unsupported (101) nanosheet comprising 6 cationic layers of t-Hf0.5Zr0.5O2 (P42/nmc), indexed on a 3.6 × 3.6 × 5.2 Å cell, Hf/Zr in alternating planes, bare, 2 In_Hf + 1 V_O per 45 Å² cell, dopants in the middle layers by r2SCAN+rVV10 (remark: not checked against measurements; the doped film is only metastable; includes a rearrangement of a face) → E_sol per In (bixbyite In2O3 → monoclinic HfO2) 0.579 eV per In, absolute difference in vacuum-level step between the doped and undoped films 0.33 eV